First-principles data

Q: What does r2SCAN meta-GGA give for ScCoRuAl (F-43m)?
A: The unscreened plasma energy of free electrons is 3.48 eV, the lowest plasmon is 15.53 eV, the plasmonic quality −ε1/ε2 at 633 nm is 0.16, the sunlight absorbed by an opaque piece is 45 %, the daylight through a 10 nm film is 32 % and the mean interband ε2 from 800 to 2500 nm is 36.